1. SrNi2P2 in P4/nmm: r2SCAN meta-GGA volume 15 Å3/atom
2. BaAu2Sn4 in P4_2/mnm: r2SCAN meta-GGA Re ε_r at 633 nm wavelength -14, imaginary part of the relative permittivity at 633 nm 28
3. C11H15N5O3S in P2_1: r²SCAN+rVV10 d_NN(H–O) 0.98 Å, d_NN(H–N) 1.01 Å, d_NN(C–H) 1.08 Å, d_NN(C–N) 1.32 Å, d_NN(C–C) 1.41 Å, d_NN(C–O) 1.41 Å
4. HoCuIn in P-62m: r2SCAN meta-GGA Im ε_inter at ħω = 3 eV 13, Im ε_inter at ħω = 5 eV 6.2
5. PdRhTe in Pnma: r2SCAN meta-GGA bulk modulus B 142 GPa
6. CaIn2Ge2 in P-3m1: r2SCAN meta-GGA ρ × λ (worst axis) 137 ×10⁻¹⁶ Ω m²
7. Fr2NaGdI6 in Fm-3m: r²SCAN+rVV10 average on-site plus induced spin moment μ_s per Gd 7 Bohr magnetons
8. MoNiPt2 in Pmmn: r2SCAN meta-GGA mean Mo Bader volume 12.3 Å^3, mean Ni Bader volume 10.6 Å^3, mean Pt Bader volume 16.7 Å^3